compound & space group & system & measured & theory & remark & electron band mass [mₑ] \\
\hline
rock-salt ZnO & Fm-3m & +1.6% biaxial strain in the (001) plane & unstrained ZnO (P63mc): electron mass = 0.26 m_e & WC & - & 0.18 \\
Al2O3 & Pna21 & +2% biaxial strain in the (001) plane & - & PBE & - & 0.37 \\
ScGa5Al2O12 & R3 & - & - & vdW-DF & - & 0.32 \\
ScGaN2 & R-3m & - & - & PBEsol & - & 0.49 \\
LuGaO3 & I4/mcm & - & - & PW91 & - & 0.34 \\
Sb2SeTe2 & - & 2D sheet & - & LDA (VWN) & - & 0.09 \\
ScGe2SbSe5 & P3m1 & - & - & LDA & doubtful & 0.58 \\
MoSe2 & - & 2D sheet & - & PBEsol & - & 0.52 \\